Compound & Space group & Method & Result \\
\hline
La$_2$MgMnO$_6$ & C2/m & r²SCAN+U & pressure coefficient of the band gap dE_g/dP 30.9 meV/GPa; calculated change in band gap per unit volumetric strain -5.12 eV; calculated change in the smallest direct energy gap per unit volumetric strain -5.45 eV; logarithmic volume derivative of the magnetic moment 0.39; B 166 GPa \\
ordered Sr$_{0.75}$Ca$_{0.25}$I$_2$ & R$\bar{3}$m & r²SCAN+rVV10 & in-plane electron effective mass m*$_{ab}$ 0.59 m₀; effective electron mass in the c direction 0.90 m₀ \\